Computed values

formula, theory, W-C distance (reacting bond in the first reactant) [Å], W-C Mayer bond order (reacting bond in the first reactant), Hirshfeld charge on the W in the first reactant [e], H-O distance (reacting bond in the second reactant) [Å], H-O Mayer bond order (reacting bond in the second reactant)
the gas-phase protolysis W(CH3)6 + HCOOH → W(HCOO)(CH3)5 + CH4, ωB97X-D3(BJ), 2.13, 1.09, 0.64, 0.97, 0.95